{"formula": "monoclinic Y3Cu2Ag4", "sg": "C2/m", "xc": "r2SCAN", "elastic constant C46 [GPa]": 0.1}
{"formula": "KZrCl14", "sg": "P1", "xc": "r2SCAN+rVV10", "abs(CQ) for Zr [MHz]": 14.6, "highest NQR transition frequency for Zr [MHz]": 4.16}
{"formula": "tetragonal Hf2Ru5B2Sb", "sg": "P4/mbm", "xc": "r2SCAN", "Hf 5d orbital occupancy per atom": 2.8, "DOS-weighted average of E − EF over occupied Hf 5d states [eV]": -2.81, "Ru 4d orbital occupancy per atom": 7.4, "DOS-weighted average of E − EF over occupied Ru 4d states [eV]": -2.74, "B 2p orbital occupancy per atom": 2.4, "DOS-weighted average of E − EF over occupied B 2p states [eV]": -4.23}
{"formula": "monoclinic C14H10Br2HgN4S2", "sg": "C2/c", "xc": "r2SCAN+rVV10", "⟨V_Bader⟩(Hg) [Å3]": 23.9, "⟨V_Bader⟩(C) [Å3]": 10.6, "⟨V_Bader⟩(N) [Å3]": 14.5, "⟨V_Bader⟩(H) [Å3]": 6.3, "⟨V_Bader⟩(S) [Å3]": 25.2, "⟨V_Bader⟩(Br) [Å3]": 41.2}
{"formula": "triclinic C16H12ClFO3S", "sg": "P-1", "xc": "r2SCAN with spin–orbit coupling", "r2SCAN band gap with spin-orbit coupling [eV]": 3.50}
{"formula": "Ca3Th2PuN6", "sg": "C2/m", "xc": "r2SCAN", "first-neighbor distance r(Pu–N) [Å]": 2.39, "first-neighbor distance r(Th–N) [Å]": 2.47, "first-neighbor distance r(Ca–N) [Å]": 2.57}
{"formula": "cubic ScRuAl3", "sg": "Pm-3m", "xc": "r2SCAN", "modulus of rigidity (G) [GPa]": 80.1, "Young's modulus E [GPa]": 200, "negative ratio of transverse to axial strain": 0.25, "density ρ [g/cm^3]": 4.67, "bulk modulus B [GPa]": 131, "AU": 0.97}
{"formula": "triclinic C12H11NO7", "sg": "P-1", "xc": "r2SCAN+rVV10", "E_hull [meV atom⁻¹]": 378, "cohesive energy [eV/atom]": 4.92, "density ρ [g/cm^3]": 1.59}